| Formula | Space group | lab value | Theory | Remark | Formation enthalpy [eV per atom] |
|---|---|---|---|---|---|
| KSbTe2 | #160 | - | DFT-HSE06 | - | -0.56 |
| LaPtAlSi2 | I4mm | - | rVV10 | - | -0.75 |
| LaAuZn2Ge | Imm2 | - | PET-OMat-S (machine-learned potential) | - | -0.56 |
| Na3GaP2O8 | #12 | - | DFT-r2SCAN | - | -2.39 |
| PdCu3N | Pm-3m | - | r²SCAN+rVV10 | - | 0.03 |
| Sb4Te4SeS3 | P1 | - | DFT-HSE06 | doubtful: this method may have relaxed the cell to another structure than the given one | -0.13 |
| Mg2ZnCd3Se4Te2 | #8 | - | DFT-HSE06 | - | -0.86 |
| AgIn3As2Te2 | #115 | - | LAK | doubtful: it includes the strain energy of another functional's geometry | -0.42 |
| Y4RuZn3 | #123 | - | DFT-PBEsol | - | -0.35 |
| InGa3Al2As6 | Pmm2 | - | DFT-r2SCAN | - | -0.49 |
| ilmenite-type ZnTiO3 | R-3 | formation enthalpy -309.1 kcal/mol (298 K) | DFT-PBEsol | - | -2.46 |
| Mg2Rh | #164 | - | DFT-HSE06 | doubtful: it includes the strain energy of another functional's geometry | -0.46 |